At the r2SCAN+rVV10 level, glassy (ZrO2)0.883(Y2O3)0.117 (remark: a learned potential made the glass) shows a density ρ of 5.377 g/cc, a modulus of elasticity of 129 GPa, an average cation coordination of 6.47, an average bond distance of 2.168 angstrom and a formation energy of -3.70 eV/atom. According to r2SCAN+rVV10, amorphous Al61Ta20La19 oxide (remark: a learned potential made the glass) has a density ρ of 5.185 g/cc, a modulus of elasticity of 113 GPa, an average cation coordination of 5.24, an average bond distance of 2.023 angstrom and a formation energy of -3.30 eV/atom. At the DFT (r2SCAN) level, melt-quenched amorphous Fe64Hf5Si16B15 (at.%) (remark: a learned potential made the glass) shows a density ρ of 7.455 g/cc, a mean coordination number of 11.9, an average bond distance of 2.516 angstrom and a formation energy of -0.104 eV/atom. According to r2SCAN+rVV10, glassy Al0.59Si0.41O0.75N0.64 (remark: a learned potential made the glass) has a density ρ of 3.017 g/cc, a modulus of elasticity of 182 GPa, an average cation coordination of 4.22, an average bond distance of 1.797 angstrom and a formation energy of -2.17 eV/atom. At the r2SCAN+rVV10 level, glassy (Al2O3)0.695(BaO)0.305 (remark: a learned potential made the glass) shows a density ρ of 3.694 g/cc, a modulus of elasticity of 109 GPa, an average cation coordination of 5.01, an average bond distance of 2.098 angstrom and a formation energy of -3.25 eV/atom. At the r2SCAN+rVV10 level, amorphous Ge30Sb24As15Se31 (remark: a learned potential made the glass) shows a density ρ of 5.164 g/cc, a modulus of elasticity of 31.1 GPa, a mean coordination number of 3.07, an average bond distance of 2.567 angstrom and a formation energy of -0.0224 eV/atom. At the a learned potential level, amorphous Si84Sr16 oxynitride with 23% N shows a density ρ of 2.848 g/cc, a number density of 71.89 atoms/nm³ and a mean coordination of the cations of 4.456. At the r2SCAN+rVV10 level, glassy Hf0.91Sc0.09O0.78N0.78 (remark: a learned potential made the glass) shows a density ρ of 9.547 g/cc, a modulus of elasticity of 161 GPa, an average cation coordination of 5.83, an average bond distance of 2.134 angstrom and a formation energy of -2.70 eV/atom. At the r2SCAN+rVV10 level, amorphous Si54Na32Mg14 oxide (remark: a learned potential made the glass) shows a density ρ of 2.471 g/cc, a modulus of elasticity of 65.5 GPa, an average cation coordination of 4.42, an average bond distance of 1.967 angstrom and a formation energy of -2.82 eV/atom. At the r2SCAN+rVV10 level, amorphous Ge9Se84Te7 (remark: a learned potential made the glass) shows a density ρ of 4.328 g/cc, a modulus of elasticity of 12.9 GPa, a mean coordination number of 2.19, an average bond distance of 2.397 angstrom and a formation energy of 0.0108 eV/atom. According to r2SCAN+rVV10, amorphous Sn45In39Ga16 oxide (remark: a learned potential made the glass) has a density ρ of 6.488 g/cc, a modulus of elasticity of 119 GPa, an average cation coordination of 5.60, an average bond distance of 2.082 angstrom and a formation energy of -1.81 eV/atom. At the r2SCAN+rVV10 level, glassy Ge30Si38Te32 (at.%) (remark: a learned potential made the glass) shows a density ρ of 4.483 g/cc, a modulus of elasticity of 49.8 GPa, a mean coordination number of 3.37, an average bond distance of 2.493 angstrom and a formation energy of 0.113 eV/atom. At the DFT (r2SCAN) level, melt-quenched amorphous Mo64Ti21Y15 (at.%) (remark: a learned potential made the glass) shows a density ρ of 7.681 g/cc, a mean coordination number of 12.7, an average bond distance of 2.992 angstrom and a formation energy of 0.249 eV/atom. At the r2SCAN+rVV10 level, glassy As16Te36Se48 (at.%) (remark: a learned potential made the glass) shows a density ρ of 4.959 g/cc, a modulus of elasticity of 16.9 GPa, a mean coordination number of 2.23, an average bond distance of 2.555 angstrom and a formation energy of 0.0540 eV/atom. According to a learned potential, amorphous Al50Sc30Si20 oxide has a density ρ of 3.039 g/cc, a number density of 81.77 atoms/nm³ and a mean coordination of the cations of 4.758. At the r2SCAN+rVV10 level, glassy Al0.33Si0.24Zr0.22B0.21O0.78N0.64 (remark: a learned potential made the glass) shows a density ρ of 3.492 g/cc, a modulus of elasticity of 139 GPa, an average cation coordination of 4.32, an average bond distance of 1.850 angstrom and a formation energy of -2.20 eV/atom. According to r2SCAN+rVV10, glassy (La2O3)0.399(ZrO2)0.406(HfO2)0.196 (remark: a learned potential made the glass) has a density ρ of 6.453 g/cc, a modulus of elasticity of 101 GPa, an average cation coordination of 6.59, an average bond distance of 2.344 angstrom and a formation energy of -3.73 eV/atom. At the r2SCAN+rVV10 level, glassy (HfO2)0.678(Al2O3)0.17(ZrO2)0.152 (remark: a learned potential made the glass) shows a density ρ of 7.500 g/cc, a modulus of elasticity of 141 GPa, an average cation coordination of 5.94, an average bond distance of 2.049 angstrom and a formation energy of -3.58 eV/atom. According to r2SCAN+rVV10, amorphous Zn71Mg29 oxide (remark: a learned potential made the glass) has a density ρ of 4.749 g/cc, a modulus of elasticity of 91.3 GPa, an average cation coordination of 4.12, an average bond distance of 1.983 angstrom and a formation energy of -1.88 eV/atom. At the r2SCAN+rVV10 level, amorphous In45Zn30Sn25 oxide (remark: a learned potential made the glass) shows a density ρ of 6.459 g/cc, a modulus of elasticity of 104 GPa, an average cation coordination of 5.26, an average bond distance of 2.089 angstrom and a formation energy of -1.72 eV/atom. According to r2SCAN+rVV10, amorphous Si56La32Zn12 oxide (remark: a learned potential made the glass) has a density ρ of 4.164 g/cc, a modulus of elasticity of 73.7 GPa, an average cation coordination of 5.01, an average bond distance of 2.064 angstrom and a formation energy of -3.14 eV/atom. According to r2SCAN+rVV10, glassy (Ta2O5)0.427(SiO2)0.387(Al2O3)0.185 (remark: a learned potential made the glass) has a density ρ of 5.597 g/cc, a modulus of elasticity of 86.9 GPa, an average cation coordination of 4.82, an average bond distance of 1.841 angstrom and a formation energy of -3.03 eV/atom. According to r2SCAN+rVV10, glassy Sb23Te77 (at.%) (remark: a learned potential made the glass) has a density ρ of 5.894 g/cc, a modulus of elasticity of 21.8 GPa, a mean coordination number of 2.57, an average bond distance of 2.914 angstrom and a formation energy of 0.0431 eV/atom. At the r2SCAN+rVV10 level, amorphous In44Ga40Zn16 oxide (remark: a learned potential made the glass) shows a density ρ of 6.080 g/cc, a modulus of elasticity of 102 GPa, an average cation coordination of 4.93, an average bond distance of 2.031 angstrom and a formation energy of -1.84 eV/atom.